Computed values

Crystal & Symmetry & Functional & Remark & Energy of mixing ΔE$_{mix}$ (reference states: SrPdAuAsSb and SrPdAuAsBi, both in space group P4/nmm) [meV per atom] \\
\hline
Sr$_{2}$Pd$_{2}$Au$_{2}$As$_{2}$BiSb & Imma, No. 74 & rVV10 & doubtful: it includes the strain energy of another functional's geometry & -3.120 \\